Simulation summary

| crystal | symmetry | system | functional | remark | result |
|---|---|---|---|---|---|
| Cu2MgSiTe4 | #121 | - | r2SCAN+rVV10 | - | specific isochoric heat capacity cv at T = 298 K 0.272 J g⁻¹ K⁻¹ |
| PtS2O6F2 | #147 | - | r2SCAN+rVV10 | without LO-TO splitting | highest Γ-point phonon frequency 1197 1/cm |
| ScZr3Sb2 | #107 | - | r2SCAN | - | mean atomic volume 22.8 Å^3/atom |
| rutile-type MgH2 | - | absolute temperature 300 K | r2SCAN | - | phonon frequency at 50% of cumulative κ_lat (grain size 100 nm) 187 1/cm; phonon frequency at 90% of cumulative κ_lat (grain size 100 nm) 497 1/cm |
| YCuSe2 | P3m1 | - | r2SCAN | signs depend on the cell's orientation | ionic contribution to the electro-optic coefficient r33 -0.32 pm/V; ionic contribution to the electro-optic coefficient r22 -1.29 pm/V; ionic contribution to the electro-optic coefficient r51 1.26 pm/V; ionic contribution to the electro-optic coefficient r13 0.68 pm/V |
| NiInF6 | #2 | absolute temperature 300 K | r2SCAN+U | - | median mean free path of heat-carrying phonons 25 nm; median heat-carrier speed 3.0 km s⁻¹; median relaxation time τ of the heat carriers 8.5 ps |
| YHSe | #187 | p-type transport | HSE06 + SOC | - | thermoelectric power at 900 K and a carrier density of 1e+18 cm⁻³ 489 μV K⁻¹; thermoelectric power at 900 K and a carrier density of 1e+19 cm⁻³ 294 μV K⁻¹; thermoelectric power at 900 K and a carrier density of 1e+20 cm⁻³ 127 μV K⁻¹ |
| PdAl2 | Fm-3m | Al 2p core level, reference: aluminium, in space group 225 | r2SCAN | - | binding energy below the Fermi energy 72.38 eV; chemical shift of the core level -0.32 eV; initial-state BE shift -0.39 eV; final-state screening contribution to the chemical shift 0.07 eV |